DFT results

formula  symmetry  system  functional  highest stable charge [e]
YAG (Y3Al5O12)  Ia-3d  W on Al's site, on the 16a site with 6 O neighbours at a mean 1.92 Å  r2SCAN with HSE06 band edges  3